Computed values

orthorhombic Cs2LiAgBr2Cl2 (Pmm2, #25); vdW-DF-cx (remark: doubtful: it includes the strain energy of another functional's geometry); excess enthalpy over a mechanical mixture of P4mm Cs2LiAgBr4 and P4mm Cs2LiAgCl4: 10.48 meV atom⁻¹